DFT results

Crystal	Method	Remark	Result
the reaction SiFI2* → SiI2* + F* on Si/Ti-terminated C54-TiSi2(131) (axes a < b < c)	r2SCAN+rVV10//rev-vdW-DF2	the same calculation in rev-vdW-DF2 missed its lab check; the barrier may be far too high, as the path may not begin at the reactant's lowest pose; further bonds break past the saddle	activation barrier from the adsorbed reactant 0.58 eV
the gas-phase dissociation Rh(C5Me5)(C2H4) → Rh(C2H4) + C5Me5	B2GP-PLYP-D3(BJ)//ωB97X-D3(BJ)	not checked against measurements	bond dissociation energy at 0 K 3.67 eV